Simulation summary

WC gives chalcopyrite CuGaSe2 (+3% (001) biaxial strain) a strain energy of 9.236 meV per atom and an average in-plane stress (σ_xx + σ_yy)/2 (tensile > 0) of 2.157 GPa.